Calculated properties

At the r2SCAN meta-GGA level, tetragonal Au₅SnSb in P4/mmm shows a crystallographic density D_x of 14.07 g/cm3, a mean nearest-neighbour distance of 2.893 Å, an a-axis lattice constant of 4.171 Å, a unit-cell parameter c of 8.313 Å and a mean radius of the first coordination shell around the gold site of 2.970 Å.

At the r2SCAN meta-GGA level, orthorhombic Ru₆Cd₅P in Immm shows a crystallographic density D_x of 10.35 g/cm3, a mean nearest-neighbour distance of 2.539 Å, an a-axis lattice constant of 4.407 Å, a b of 6.625 Å, a unit-cell parameter c of 13.19 Å and a ⟨d_NN⟩ (Cd site, 14-fold coordination) of 2.990 Å.

According to DFT (PBEsol), monoclinic PbMgSn₂SeS₃ in Cm has a crystallographic density D_x of 5.644 g/cm3, a mean nearest-neighbour distance of 2.714 Å, an a-axis lattice constant of 13.36 Å, a b of 4.035 Å, a unit-cell parameter c of 7.160 Å and a β (conventional cell) of 100.9 degrees.

At the r2SCAN meta-GGA level, orthorhombic Hf₂Rh₂Zn in Immm shows a crystallographic density D_x of 12.11 g/cm3, a mean nearest-neighbour distance of 2.596 Å, an a-axis lattice constant of 4.189 Å, a b of 5.546 Å and a ⟨d_NN⟩ (Rh site, 10-fold coordination) of 2.751 Å.

According to HSE06 hybrid DFT, Cs2Li4MoO6 in P-3m1 has a crystallographic density D_x of 4.716 g/cm3, a mean nearest-neighbour distance of 2.129 Å, an a-axis lattice constant of 5.927 Å, a unit-cell parameter c of 5.619 Å and a ⟨d_NN⟩ (Mo site, 6-fold coordination) of 1.914 Å.

At the r2SCAN meta-GGA level, orthorhombic Pd₃In₂ in Fddd shows a crystallographic density D_x of 10.37 g/cm3, a mean nearest-neighbour distance of 2.708 Å, an a-axis lattice constant of 3.004 Å, a b of 9.366 Å, a unit-cell parameter c of 25.00 Å and a ⟨d_NN⟩ (Pd site, 8-fold coordination) of 2.814 Å.

According to DFT (PBEsol), cubic NbNi₇ in Fm-3m has a crystallographic density D_x of 9.367 g/cm3, a mean nearest-neighbour distance of 2.509 Å, an a-axis lattice constant of 7.095 Å and a ⟨d_NN⟩ (Nb site, 12-fold coordination) of 2.509 Å.

At the r2SCAN meta-GGA level, orthorhombic Sr₂Co₃O₅ in Cmmm shows a crystallographic density D_x of 5.438 g/cm3, a mean nearest-neighbour distance of 2.030 Å, an a-axis lattice constant of 3.849 Å, a b of 19.46 Å, a unit-cell parameter c of 3.523 Å and a ⟨d_NN⟩ (Co site, 4-fold coordination) of 1.923 Å.

At the HSE06 hybrid DFT level, rhombohedral NaBe₂Zn₂P₃ in R-3m (R-3m order with 100% unlike pairs) shows a crystallographic density D_x of 3.277 g/cm3, a mean nearest-neighbour distance of 2.346 Å, an a-axis lattice constant of 3.824 Å and a unit-cell parameter c of 63.57 Å.

At the r2SCAN meta-GGA level, rhombohedral Ra₄SrTe₅ in R-3m shows a crystallographic density D_x of 5.910 g/cm3, a mean nearest-neighbour distance of 3.561 Å, an a-axis lattice constant of 5.055 Å, a unit-cell parameter c of 62.07 Å and a ⟨d_NN⟩ (Ra site, 6-fold coordination) of 3.614 Å.

According to r2SCAN meta-GGA, hexagonal Cu₂Sn in P6₃/mmc has a crystallographic density D_x of 8.681 g/cm3, a mean nearest-neighbour distance of 2.627 Å, an a-axis lattice constant of 4.441 Å, a unit-cell parameter c of 5.506 Å and a ⟨d_NN⟩ (Sn site, 11-fold coordination) of 2.787 Å.

According to r²SCAN+D3(BJ), SrSb2O4 in R-3m has a crystallographic density D_x of 5.193 g/cm3, a mean nearest-neighbour distance of 2.084 Å, an a-axis lattice constant of 3.842 Å, a unit-cell parameter c of 29.66 Å and a mean radius of the first coordination shell around the antimony site of 1.908 Å.

At the HSE06 hybrid DFT level, KLaI4 in P4/mmm shows a crystallographic density D_x of 4.345 g/cm3, a mean nearest-neighbour distance of 3.413 Å, an a-axis lattice constant of 5.578 Å, a unit-cell parameter c of 8.422 Å and a ⟨d_NN⟩ (I site, 9-fold coordination) of 3.729 Å.

According to r2SCAN meta-GGA, orthorhombic Mo₂As₂P in Imm2 (Imm2 order with 10% unlike pairs) has a crystallographic density D_x of 7.248 g/cm3, a mean nearest-neighbour distance of 2.398 Å, an a-axis lattice constant of 3.393 Å, a b of 17.10 Å and a unit-cell parameter c of 5.887 Å.

According to r²SCAN+rVV10, trigonal W₂AgTe₄ in P3m1 has a crystallographic density D_x of 9.446 g/cm3, a mean nearest-neighbour distance of 2.734 Å, an a-axis lattice constant of 3.527 Å, a unit-cell parameter c of 16.09 Å and a ⟨d_NN⟩ (W site, 6-fold coordination) of 2.725 Å.

At the r2SCAN meta-GGA level, rhombohedral W₂Ti₃Hf₂N₇ in R3m shows a crystallographic density D_x of 11.18 g/cm3, a mean nearest-neighbour distance of 2.159 Å, an a-axis lattice constant of 3.070 Å, a unit-cell parameter c of 52.79 Å and a ⟨d_NN⟩ (W site, 6-fold coordination) of 2.180 Å.

According to r2SCAN meta-GGA, tetragonal Ti₂Ir₂Co₂CdGa in P-4m2 (remark: doubtful: the run may have ended in a false, metastable or unconverged electronic or spin state) has a crystallographic density D_x of 11.62 g/cm3, a mean nearest-neighbour distance of 2.601 Å, an a-axis lattice constant of 4.138 Å, a unit-cell parameter c of 6.507 Å and a ⟨d_NN⟩ (Cd site, 8-fold coordination) of 2.698 Å.

At the DFT (PBEsol) level, hexagonal GdPdGe in P-62m shows a crystallographic density D_x of 9.703 g/cm3, a mean nearest-neighbour distance of 2.753 Å, an a-axis lattice constant of 7.164 Å, a unit-cell parameter c of 3.884 Å and a ⟨d_NN⟩ (Ge site, 12-fold coordination) of 3.007 Å.

According to DFT (PBEsol), CoNi3 in I4/mmm has a crystallographic density D_x of 9.413 g/cm3, a mean nearest-neighbour distance of 2.440 Å, an a-axis lattice constant of 3.451 Å, a unit-cell parameter c of 6.964 Å and a ⟨d_NN⟩ (Ni site, 12-fold coordination) of 2.447 Å.

At the r2SCAN meta-GGA level, rhombohedral KBe₂BO₃Br₂ in R32 shows a crystallographic density D_x of 2.841 g/cm3, a mean nearest-neighbour distance of 1.836 Å, an a-axis lattice constant of 4.461 Å, a unit-cell parameter c of 28.05 Å and a mean radius of the first coordination shell around the bromine site of 2.288 Å.

At the DFT (PBEsol) level, tetragonal MnAgTl₂Te₄ in I-42m shows a crystallographic density D_x of 6.582 g/cm3, a mean nearest-neighbour distance of 2.714 Å, an a-axis lattice constant of 6.598 Å, a unit-cell parameter c of 12.54 Å and a ⟨d_NN⟩ (Tl site, 4-fold coordination) of 2.953 Å.

According to HSE06 hybrid DFT, tetragonal potassium hexabromotitanate (K₂TiBr₆) in I4/m has a crystallographic density D_x of 3.421 g/cm3, a mean nearest-neighbour distance of 2.716 Å, an a-axis lattice constant of 7.357 Å, a unit-cell parameter c of 10.86 Å and a ⟨d_NN⟩ (Ti site, 6-fold coordination) of 2.506 Å.

According to r2SCAN meta-GGA, monoclinic TaRuCu₃Pt in Cc has a crystallographic density D_x of 13.75 g/cm3, a mean nearest-neighbour distance of 2.497 Å, an a-axis lattice constant of 8.409 Å, a b of 4.945 Å, a unit-cell parameter c of 8.282 Å and a β (conventional cell) of 110.5 degrees.

At the r2SCAN meta-GGA level, tetragonal LiMgAu₈Zn₂Ga₄ in I4/mmm shows a crystallographic density D_x of 12.88 g/cm3, a mean nearest-neighbour distance of 2.755 Å, an a-axis lattice constant of 6.261 Å, a unit-cell parameter c of 13.27 Å and a ⟨d_NN⟩ (Au site, 14-fold coordination) of 2.949 Å.